Computed values

When Si(SiH3)(SnH3)(OH)-SiH3 (solvent: water) (starting species, no attack yet on the dash-marked bond) is calculated with ωB97M-V/SMD//B3LYP-D4, the WBI(Si–Si_leaving) is 0.96, the IAO charge on the central Si atom is 0.45 e, the IAO partial charge of the leaving silicon atom is 0.36 e, the orbital energy of the HOMO is -8.890 eV and the lowest unoccupied molecular orbital (LUMO) energy (state may be diffuse) is 0.671 eV.
We ran DFT-r2SCAN on a Ga atom (bonded to 4 O; 3.31 Å from the defect) at an O vacancy (charge 0; the missing O was bonded to 2 In and 1 Ga; nearest metals Ga at 1.6 Å, In at 1.8 Å, In at 2.4 Å, Ga at 3.3 Å and Zn at 3.4 Å) in a-InGaZnO4 cooled at a rate of 3 × 10¹² K/s (remark: such values missed their lab check; a learned potential made the glass) and found that its ⁷¹Ga quadrupolar coupling constant C_Q is -17.6 MHz and its η (EFG) is 0.61.
When the intermediate in the aqueous cleavage of the Si-Si bond of SiF3-SiH3 (a cluster model of silicon) by HF (3 further explicit waters, etchant at 1 mol/L, associative path; at this point: adduct) is calculated with ωB97M-V/SMD//B3LYP-D4, the WBI(Si–Si_leaving) is 0.90, the IAO charge on the central Si atom is 1.67 e and the IAO partial charge of the leaving silicon atom is 0.30 e.
When the transition state of the gas-phase silylation WCl5 + SiH2Cl2 → W(SiHCl2)Cl4 + HCl (doublet path) is calculated with ωB97X-D3(BJ), the distance between the H and Cl atoms of the bond being made is 1.53 Å and the Mayer's bond order for the nascent hydrogen-chlorine bond is 0.46.
When Ni on Hf's site in monoclinic HfO2 (space group P21/c) (net spin 1 μB at charge -1 and 2 μB at charge -2) is calculated with DFT-r2SCAN (remark: the spin is unsure; such values missed their lab check), the reorganization energy in charge state -1, from the optimized geometry of charge state -2 is 0.92 eV, the Huang–Rhys factor S for relaxation in charge state -1 from the geometry of charge state -2 is 19, the effective mode energy in charge state -1, one-dimensional -1/-2 configuration coordinate is 40 meV, the reorganization energy in charge state -2, from the optimized geometry of charge state -1 is 1.08 eV, the Huang–Rhys factor S for relaxation in charge state -2 from the geometry of charge state -1 is 25 and the effective mode energy in charge state -2, one-dimensional -1/-2 configuration coordinate is 37 meV.
When the F–C complex (F_i–C_i) in diamond cubic Si (space group Fd-3m) (charge -1, atom: Si with 1 F at 1.67 Å, 1 C at 1.76 Å and 2 Si at 2.31 to 2.32 Å, 1.7 Å from the defect) is calculated with PBEsol ΔSCF on r2SCAN geometries (remark: such values missed their lab check; one k-point can split like atoms by about 0.3 eV; the frozen core may make Si's shifts 10 to 20% too large), the ΔEB(Si 2p) relative to the perfect crystal is 0.23 eV.
We ran r2SCAN-D4/SMD//B3LYP-D4 on the aqueous cleavage of the Ta-O bond of TaO(OH)2-OTaO(OH)2 (a cluster model of Ta2O5) by H3PO4 (3 further explicit waters, etchant at 1 mol/L, a path on which the metal first binds the new group) (remark: this method missed its lab check; the metal has fewer neighbors than in many solids, so may react far more easily than its film; the metal may hold too few waters; ωB97M-V's barriers on metals are below measured ones; forms with a further bridge, which can be much lower, were left out) and found that its Gibbs energy of activation at 25 °C taken as the largest increase from the reactants or any preceding minimum on or off the reaction path is 57.3 kJ/mol and its base-10 logarithm of the per-bond Eyring rate in s⁻¹ at 25 °C and an etchant concentration of 1 mol L⁻¹ is 2.8.
When the reaction CCCC* → CCC* + C* on Rh(111) is calculated with RPBE//rev-vdW-DF2 (remark: not checked against measurements), the reaction energy with each species adsorbed separately is -0.28 eV.
We ran DFT-r2SCAN on heavily germanium-doped GaN (P63mc, 2.78% of the nitrogen replaced, 1.2×10²¹ dopant atoms/cm³) (periodically repeated neutral impurity with 3m point symmetry, at the pure host's r2SCAN lattice constants) (remark: not checked against measurements) and found that its mean nearest-neighbour distance of germanium is 2.237 Å, its length of the shortest bond to germanium is 2.224 Å, its maximum nearest-neighbour distance of Ge is 2.242 Å, its off-centre displacement of germanium is 0.08 Å, its total magnetic moment per dopant is 0.84 Bohr magnetons and its mean radius R1 of the replaced atom's first coordination shell in the dopant-free host is 1.948 Å.
When a substitutional Os atom (Os_Nb) in cubic Nb (space group Im-3m) is calculated with DFT-r2SCAN, the relaxation volume in a 216-site supercell is -5.6 Å3, the d_min(defect–Nb) is 2.80 Å and the QTAIM charge of the Os defect atom is -1.87 e.
We ran LAK on orthorhombic SrPdTl2 (space group Cmcm) (DFT-r2SCAN optimised structure, a0 < c0 < b0) and found that its product of bulk resistivity and electron mean free path for current along a, with constant mean free path is 13.0 ×10⁻¹⁶ Ω m², its product of bulk resistivity and electron mean free path for current along b, with constant mean free path is 18.3 ×10⁻¹⁶ Ω m², its (ρ₀λ)_c, constant mean free path is 17.1 ×10⁻¹⁶ Ω m² and its ratio λ/⟨σ⟩ of mean free path to direction-averaged conductivity (constant λ) is 15.8 ×10⁻¹⁶ Ω m².
When gas-phase ligand exchange between RhCl(CO)2 and BH3 to form RhH(CO)2 and BH2Cl is calculated with ωB97X-D3(BJ), the molar entropy of the transition structure for elementary step 2 of 2 on the singlet PES relative to the separated reactants (298 K, 1 bar) is -162.1 J/(mol K) and the ZPE contribution to ΔH‡ referenced to infinitely separated reactants (singlet channel, step 2 of 2) is 12.4 kJ/mol.
We ran r2SCAN+rVV10 on wurtzite AlN with In on 25% of the cation sites, with the dopants confined to every second basal plane (stress-free, Al36In12N48 cell, lowest unconstrained path found for polarization reversal in 48 formula units) and found that its volume per cation at the transition state is 23.58 Å3, its c/a at the transition state is 1.640 and its calculated energy band gap (at the transition state) is 2.4 eV.
We ran DFT-r2SCAN on Ni substituting for W at the Σ7 (321)[-111] symmetric tilt grain boundary in bcc W (one Ni atom per 0.38 nm² of boundary, pulled along its normal at 0 K with the lateral lattice held, 60-site bicrystal 5.5 Å across at its narrowest with boundaries 13 Å apart, strain counted from the clean bicrystal's length, tension positive) (remark: not fully relaxed) and found that its axial stress at an applied strain of 10.5% is 21.9 GPa and its axial stress at an applied strain of 12% is 21.6 GPa.
We ran rev-vdW-DF2 on CO/RhSi(011) adlayer system with Si termination (MnP-type, b < a < c) (surface cell area 1.58 nm²) (remark: lies above a mixture of thinner and denser layers in rev-vdW-DF2) and found that its surface work function at 7.6 adsorbates/nm² is 5.09 eV and its average Bader charge per adsorbate at a coverage of 7.6 nm⁻² is -0.26 e.
When the step (edge ∥ [010]) on the (100) surface (Al termination) of cubic NiAl (space group Pm-3m) (unreconstructed, one layer high, from the vicinal (401) surface with terraces 11.4 Å wide, second lowest-energy edge termination in PBEsol at midway chemical potentials, whose least coordinated atom is Al with 6 neighbours, with 0.5 more Al atoms per period than the crystal and its terraces would have, mean over the Ni atoms with 13 neighbours within 2.98 Å) is calculated with DFT-PBEsol, the displacement Δz from the ideal bulk site along the outward normal of the vicinal surface is 0.08 Å, the mean bond strain with respect to the bulk crystal is 0.9 % and the εd − EF (occupied states only) is -2.33 eV.